transition-state theory on PBEsol with r2SCAN+rVV10's prefactor gives an isolated aluminum adatom on the (111) surface of silver subjected to 1.5% tensile biaxial strain (remark: not checked against measurements; only a scale, as the barrier is under 3 kT) a site-to-site jump frequency per path along the easiest direction at 25 °C of 2.2e+11 s⁻¹, a site-to-site jump frequency per path along the easiest direction at 100 °C of 3.6e+11 s⁻¹, a site-to-site jump frequency per path along the easiest direction at 250 °C of 6.5e+11 s⁻¹ and a site-to-site jump frequency per path along the easiest direction at 400 °C of 8.9e+11 s⁻¹.
transition-state theory on r2SCAN+rVV10 gives an isolated Zn adatom on Mo(211) (remark: this method missed its lab check on barriers; the program warned about an electronic state; the slab's magnetism may be an artefact) a site-to-site jump frequency per path along the easiest direction at 25 °C of 3.3e+06 s⁻¹, a site-to-site jump frequency per path along the easiest direction at 100 °C of 4.9e+07 s⁻¹, a site-to-site jump frequency per path along the easiest direction at 250 °C of 1.1e+09 s⁻¹ and a site-to-site jump frequency per path along the easiest direction at 400 °C of 6e+09 s⁻¹.